First-principles data

tetragonal K2GaH5 (P4/mmm), lattice fixed to that of K2AlH5
functional: evGW@r²SCAN
theoretical bandgap energy: 3.95 eV

monoclinic In3P2As (C2/m)
functional: DFT-PBEsol
theoretical bandgap energy: 0.31 eV

cubic Ti3Si (Pm-3n)
functional: DFT-PBEsol
theoretical bandgap energy: 0.00 eV

layered LiNbO2, -3% strain applied along the [11-20] axis
functional: evGW@r²SCAN
theoretical bandgap energy: 2.55 eV

rhombohedral La2Rh (R-3m), biaxially strained by -2.4% in the (0001) plane
functional: hybrid DFT (HSE06)
theoretical bandgap energy: 0.00 eV

Cd2SnS2Se (P3m1), on the lattice of Pb2SnS2Se
functional: DFT-PBEsol
remark: doubtful: a control may not isolate what it is meant to, or may not be quite as described
theoretical bandgap energy: 0.25 eV

CsGaGeBrCl5 (P1), on the lattice of RbGaGeBrCl5
functional: hybrid DFT (HSE06)
theoretical bandgap energy: 3.96 eV

trigonal ZrVNb2N4 (P3m1)
functional: hybrid DFT (HSE06)
theoretical bandgap energy: 0.00 eV